DFT results

phonons at Γ and the response to a field (r2SCAN) gives Sn7SiO16 (Immm) an ε_static as supplied to AMSET of 13.5 and an effective polar-optical-phonon (POP) energy of 72 meV. phonons at Γ and the response to a field (r2SCAN+rVV10) gives BeAg2SiTe4 (I-4) an ε_static as supplied to AMSET of 10.6 and an effective polar-optical-phonon (POP) energy of 24 meV. phonons at Γ and the response to a field (r2SCAN+rVV10) gives Ga2Cu2Se3S (C2) an ε_static as supplied to AMSET of 11.1 and an effective polar-optical-phonon (POP) energy of 32 meV. phonons at Γ and the response to a field (r2SCAN+rVV10) gives SnHgLi2Te4 (I-42m) an ε_static as supplied to AMSET of 12.7 and an effective polar-optical-phonon (POP) energy of 11 meV. phonons at Γ and the response to a field (r2SCAN) gives Ta4Cu2O11 (C2/c) an ε_static as supplied to AMSET of 63.1 and an effective polar-optical-phonon (POP) energy of 54 meV. phonons at Γ and the response to a field (r2SCAN+rVV10) gives Tl2GeSe3 (P-1) an ε_static as supplied to AMSET of 22.9 and an effective polar-optical-phonon (POP) energy of 11 meV. phonons at Γ and the response to a field (r2SCAN) predicts that half-Heusler hafnium nickel tin (F-43m) has an ε_static as supplied to AMSET of 23.4 and an effective polar-optical-phonon (POP) energy of 31 meV. phonons at Γ and the response to a field (r2SCAN) predicts that Ga3AgAs2Se2 (P-4m2) has an ε_static as supplied to AMSET of 12.5 and an effective polar-optical-phonon (POP) energy of 26 meV. phonons at Γ and the response to a field (r2SCAN) gives GaInCu2TeS3 (P1) an ε_static as supplied to AMSET of 11.9 and an effective polar-optical-phonon (POP) energy of 32 meV. phonons at Γ and the response to a field (r2SCAN+rVV10) predicts that wurtzite magnesium selenide (P63mc) has an ε_static as supplied to AMSET of 6.7 and an effective polar-optical-phonon (POP) energy of 43 meV. phonons at Γ and the response to a field (r2SCAN+rVV10) gives TlIn5S7 (P21/m) an ε_static as supplied to AMSET of 25.0 and an effective polar-optical-phonon (POP) energy of 25 meV. phonons at Γ and the response to a field (r2SCAN+rVV10) predicts that SrSnI4 (C2/m) has an ε_static as supplied to AMSET of 18.5 and an effective polar-optical-phonon (POP) energy of 15 meV. phonons at Γ and the response to a field (r2SCAN+rVV10) predicts that LiCuIn2Te4 (I-4) has an ε_static as supplied to AMSET of 11.1 and an effective polar-optical-phonon (POP) energy of 20 meV. phonons at Γ and the response to a field (r2SCAN+U) predicts that V2CuLiO6 (R3) (temperature: 300, bands: hse06, carriers: electrons, doping: 19) has an ε_static as supplied to AMSET of 26.2 and an effective polar-optical-phonon (POP) energy of 57 meV. phonons at Γ and the response to a field (r2SCAN) gives MgRb2SiTe4 (I-42m) an ε_static as supplied to AMSET of 7.9 and an effective polar-optical-phonon (POP) energy of 16 meV. phonons at Γ and the response to a field (r2SCAN) gives AlInCu2Se2S2 (P1) an ε_static as supplied to AMSET of 10.2 and an effective polar-optical-phonon (POP) energy of 32 meV. phonons at Γ and the response to a field (r2SCAN+rVV10) gives Sn2InNa (P212121) (temperature: 300, bands: hse06, carriers: electrons, doping: 19) an ε_static as supplied to AMSET of 26.4 and an effective polar-optical-phonon (POP) energy of 11 meV. phonons at Γ and the response to a field (r2SCAN+rVV10) gives CdCa2Sb2 (Pnma) an ε_static as supplied to AMSET of 23.9 and an effective polar-optical-phonon (POP) energy of 18 meV. phonons at Γ and the response to a field (r2SCAN+rVV10) gives ZrGe2O6 (P-31m) an ε_static as supplied to AMSET of 19.8 and an effective polar-optical-phonon (POP) energy of 83 meV. phonons at Γ and the response to a field (r2SCAN+rVV10) predicts that wurtz-kesterite SnZnLi2S4 has an ε_static as supplied to AMSET of 7.3 and an effective polar-optical-phonon (POP) energy of 43 meV. phonons at Γ and the response to a field (r2SCAN+rVV10) gives BaSn3S4 (Pm) an ε_static as supplied to AMSET of 24.3 and an effective polar-optical-phonon (POP) energy of 25 meV. phonons at Γ and the response to a field (r2SCAN+rVV10) predicts that beta-CdP2 (P43212) has an ε_static as supplied to AMSET of 10.6 and an effective polar-optical-phonon (POP) energy of 24 meV. phonons at Γ and the response to a field (r2SCAN+rVV10) gives ottemannite tin sesquisulfide (Pnma) an ε_static as supplied to AMSET of 19.0 and an effective polar-optical-phonon (POP) energy of 25 meV. phonons at Γ and the response to a field (r2SCAN+rVV10) gives Zn2CdTe3 (Cc) an ε_static as supplied to AMSET of 10.5 and an effective polar-optical-phonon (POP) energy of 23 meV. phonons at Γ and the response to a field (r2SCAN+rVV10) gives chalcopyrite cadmium germanium phosphide an ε_static as supplied to AMSET of 13.0 and an effective polar-optical-phonon (POP) energy of 39 meV. phonons at Γ and the response to a field (r2SCAN) predicts that silicon (temperature: 600, bands: hse06, carriers: holes, doping: 19) has an ε_static as supplied to AMSET of 11.7. phonons at Γ and the response to a field (r2SCAN) predicts that Al2Ge2O7 (C2/c) has an ε_static as supplied to AMSET of 7.4 and an effective polar-optical-phonon (POP) energy of 76 meV. phonons at Γ and the response to a field (r2SCAN+rVV10) predicts that Mg4Se3S (R3m) has an ε_static as supplied to AMSET of 6.5 and an effective polar-optical-phonon (POP) energy of 45 meV. phonons at Γ and the response to a field (r2SCAN+rVV10) gives In2Mg3Se6 (R-3m) (temperature: 900, bands: hse06, carriers: electrons, doping: 19) an ε_static as supplied to AMSET of 12.8 and an effective polar-optical-phonon (POP) energy of 28 meV. phonons at Γ and the response to a field (r2SCAN+rVV10) predicts that Hg2MgSe2S (Cmc21) has an ε_static as supplied to AMSET of 14.1 and an effective polar-optical-phonon (POP) energy of 19 meV. phonons at Γ and the response to a field (r2SCAN+rVV10) gives Sn2Rb2O3 (R-3m) an ε_static as supplied to AMSET of 8.7 and an effective polar-optical-phonon (POP) energy of 38 meV. phonons at Γ and the response to a field (r2SCAN) gives calcio-olivine (dicalcium silicate) an ε_static as supplied to AMSET of 7.6 and an effective polar-optical-phonon (POP) energy of 64 meV.